Calculated properties

Formula, Symmetry, System, Method, Remark, Electron affinity [eV], lab value
β-GaSe, -, "2D sheet, 2-layer-thick film", r2SCAN+D3(BJ), -, 3.77, GaSe (phase not stated): electron affinity 3.35 eV
SnGeSi4, No. 44, "(010) surface, H-terminated 8.1 Å slab", r²SCAN, -, 3.55, -
Bi2Sb2SeSTe4, -, sheet, PBE, doubtful, 4.95, -
4H-Ge, -, "(10-10) surface, H-terminated 3.5 Å slab", PBEsol, -, 3.28, -
TiSn2S3Se3, R3, "sheet, 1 layer", HSE06, doubtful, 5.77, -
WMoSe4, No. 59, "2D sheet, 4-layer-thick film", LDA, -, 4.36, -
1T-SnSe2, No. 164, "2D sheet, 1 ML", HSEsol, -, 5.16, SnSe2 (P-3m1): electron affinity 5.18 eV (n-type)
theta-Al2O3, No. 12, "(110) surface, slab thickness = 8.5 Å", LDA, -, 3.44, Al2O3 (phase not stated): electron affinity 1.92 eV
CdZnSe2, P3m1, "(11-20) surface, 4.1 Å film", HSE06@PBE, -, 3.32, -
low quartz (SiO2), -, "(0001) surface, slab thickness = 10.9 Å", PBEsol+D3, -, 4.62, SiO2 (phase not stated): electron affinity 0.9 eV
Al2TeSe, No. 160, "2D sheet, 4-layer-thick film", r2SCAN+D3(BJ), doubtful, 4.25, -
SnSi3, No. 31, "(100) surface, H-terminated 10.1 Å slab", r²SCAN, -, 3.55, -